Calculated properties

amorphous Sb29S38Se33 | r2SCAN+rVV10 (remark: a learned potential made the glass) | harmonic heat capacity at 100 K: 0.227 J/g·K | harmonic heat capacity at 150 K: 0.273 J/g·K | harmonic heat capacity at 200 K: 0.297 J/g·K | harmonic heat capacity at 250 K: 0.310 J/g·K | harmonic heat capacity at 300 K: 0.318 J/g·K | harmonic heat capacity at 400 K: 0.327 J/g·K